Simulation summary

Compound; Symmetry; Functional; DOS at the Fermi level [per eV per atom]
TiCoAs; Pnma; DFT (r2SCAN); 0.19
tetragonal MnAgAuGa; P-4m2, No. 115; DFT (r2SCAN); 0.25
rhombohedral LaRu2RhGa4; R-3m, No. 166; DFT (r2SCAN); 0.69
orthorhombic Pd5Zn2P; Pbam, No. 55; DFT (r2SCAN); 0.32